First-principles data

[PBE] ordered Ba0.5Sr1.5ZrSnO6 (I4mm) (remark: doubtful: it includes the strain energy of another functional's geometry): E_mix (ref. Ba2ZrSnO6 and Sr2ZrSnO6, both P4/mmm) = 0.711 meV per atom
[rigid-ion Morse (force field)] Ba3SrZr2Sn2O12 (I4mm) (remark: doubtful: the cell and its end members may not have kept one structure): E_mix (ref. Ba2ZrSnO6 and Sr2ZrSnO6, both P4/mmm) = 0.529 meV per atom